First-principles data

Crystal, System, Functional, Remark, ΔG⦵ at 25 °C [kJ/mol]
"aqueous conversion of [Cu(H3SiO4)2(H2O)4] (octahedral, doublet, ligand bound by 2 O, protonated at O ×6) to [Cu(H3SiO4)2(H2O)3] (square pyramidal, doublet, ligand bound by 2 O, protonated at O ×6)", "balanced by liquid water; ligand, in any protonation state: silicate", LC-ωPBE-D3(BJ)/SMD//B3LYP-D4 with no outer waters, not checked against measurements, -17.9